First-principles data

[r2SCAN+rVV10] free-standing ZrO2 slab (parent phase: antipolar orthorhombic Pbca, orientation: (100), cation layers: 4), indexed on a 10.1 × 5.3 × 5.1 Å cell, bare (remark: not checked against measurements; the k-mesh can miss a band edge): ionisation energy (mean of both faces) = 7.40 eV, electron affinity (mean of both faces) = 3.28 eV, computed band gap (counting any surface states) = 4.12 eV
[HSE06 on r2SCAN geometries] amorphous InGaZnO4 with a low mass density of 5.53 g cm⁻³, Zn atom (bonded to 4 O at 1.96 to 2.26 Å), defect-free, quenched sample 4 (remark: such values missed their lab check; a learned potential made the glass): quadrupole coupling C_Q of ⁶⁷Zn = 30.6 MHz
[PBEsol] wurtzite AlN [P6_3mc], B in an interstitial position (B_i), charge +3 (remark: from a small supercell, whose images affect the defect strongly): distance from B to N (the 3 nearest N) = 1.51 Å, stretching force constant between B and N (the 3 nearest N) = 12.3 eV/Å², distance from B to Al (the 3 nearest Al) = 2.19 Å, stretching force constant between B and Al (the 3 nearest Al) = 8.1 eV/Å²
[transition-state theory on optB88-vdW//r2SCAN+rVV10] clean (110) surface of molybdenum, reaction [C4H9O3P]H* + MoO2Cl2 → [C4H9O3P]MoOCl2(OH)* at a full inhibitor layer of butylphosphonic acid (bound by BuPO3H2 → PC4H10O3* + ½ H2; 5.9 per nm²), 1.54 nm² cell, gas at 10 Pa (remark: not checked against measurements; a higher saddle may lie on the way; the adsorbed precursor is ionized, so this holds only at about one per cell; with estimated vibrations): log10 of the net rate per site in s⁻¹, ignoring competing reactions (250 °C) = -23.3, log10 of the net rate per site in s⁻¹, ignoring competing reactions (400 °C) = -18.4, log10 of the net rate per site in s⁻¹, ignoring competing reactions (550 °C) = -15.2